DFT results

At the DFT (r2SCAN) level, Co2RhSc3 (I4/mmm) (at 4.5 GPa) shows a net magnetic moment μ of 0.12 μ_B/atom.
According to r2SCAN+rVV10, BaFeLaO6Sn (Pc) (remark: not the ground state) has a net magnetic moment μ of 0.50 μ_B/atom.
According to hybrid DFT (HSE06), AgCuMn4Pt2 (C222) (+3% biaxial strain in the (001) plane) (remark: doubtful: the result may have an error that comes from the set-up or the analysis) has a net magnetic moment μ of 0.02 μ_B/atom.
According to LDA+U, LaNd2OSn (P4/mmm) has a net magnetic moment μ of 1.39 μ_B/atom.
According to DFT (LDA), Mn3O6W (R-3) (-1.5% uniaxial strain along [11-20], other dimensions held) (remark: not the ground state) has a net magnetic moment μ of 1.50 μ_B/atom.
At the hybrid DFT (HSE06) level, ZrCo5 (F-43m) (-3.6% uniaxial strain along [111]) shows a net magnetic moment μ of 1.29 μ_B/atom.
According to DFT-PBEsol, Ti2Mo5Co (Pmmm) (+2% uniaxial strain along [100]) has a net magnetic moment μ of 0.10 μ_B/atom.
According to DFT (r2SCAN), CoNi4Sr (P-6m2) (on the lattice of SrPtNi4) has a net magnetic moment μ of 0.67 μ_B/atom.